Task: estimate the revTPSS result for Pb2HfSnO6 (P4/mmm) (at 5 GPa).
Answer: mean atomic volume 13.4 Å³/atom

Task: estimate the GGA-PBEsol result for Sn2SiGe3 (#156).
Answer: a-axis length 4.188 Å, length of lattice vector c 10.29 Å, density 5.136 g/cm3, nearest-neighbor distance averaged over all atoms 2.519 Å, minimum first-shell distance around Sn 2.598 Å and maximum distance from Sn to its first-shell neighbors 2.651 Å